Computed values

Compound  Space group  Case  Method  Remark  Result
Sc2SiTe  #141  temperature: 300, mass of: Te, mass: 45.0  Boltzmann equation in r2SCAN, with Te's mass set to 45  -  r²SCAN BTE mode-averaged phonon linewidth normalized by frequency at 300 K with mass substitution on one element 1.10 %; relative coherence contribution to the lattice thermal conductivity at 300 K (BTE, r2SCAN, one element's mass changed) 2.00 %; four-phonon contribution to the total scattering rate of heat-carrying phonons at 300 K with one element's mass modified (BTE, r2SCAN) 13.0 %; κ-weighted median phonon MFP at 300 K with mass substitution on one element (Boltzmann transport, r2SCAN meta-GGA) 25.5 nm
SrCl2·6H2O  P321  (10-10) surface  r2SCAN+rVV10  -  surface energy σ 0.28 J/m²
intermetallic MnPt5  #65  -  r2SCAN  -  incompressibility 239 GPa
magnesium molybdenum nitride (Mg3MoN4)  #31  -  r2SCANh  without LO-TO splitting  highest Γ-point phonon frequency 901 cm⁻¹
ordered Mg0.5Cd0.5Se  #31  -  r2SCAN+rVV10  -  aa component of the lattice thermal conductivity tensor at 300 K (BTE with r2SCAN force constants) 5.69 W m-1 K-1; lattice thermal cond. κ_latt ∥ b (T = 300 K, r2SCAN, Boltzmann eq.) 4.16 W m-1 K-1; lattice thermal conductivity κ_L in the c direction at 300 K from the phonon BTE with the r2SCAN functional 4.96 W m-1 K-1; thermal-conductivity-weighted median phonon mean free path at 300 K from r2SCAN BTE calculations 93.1 nm; isotopically pure average lattice thermal conductivity at 300 K (r2SCAN, BTE) 5.06 W m-1 K-1; r2SCAN BTE 4ph share of heat-carrying phonon scattering at T = 300 K 20.0 %
manganese niobium oxide (Mn3Nb6O11)  #164  -  Boltzmann equation in r2SCAN+U  -  off-diagonal share of the phonon thermal conductivity at 300 K in an r2SCAN+U BTE calculation 2.51 %; r2SCAN+U average phonon linewidth-to-frequency ratio at 300 K 1.1 %
Sc6OsO12  R-3  -  r2SCAN with the gap of HSE06, with independent particles  -  imaginary refractive index k of the film at 193 nm 0.30; index of refraction of the film at 193 nm 2.60
intermetallic La4Pt2Bi  #63  -  r2SCAN+rVV10  -  theoretical bandgap 0.00 eV